Computed values

* CaCuO2 in P21/m, at 2 GPa: HSE06 hybrid DFT atomic volume 12.3 Å³/atom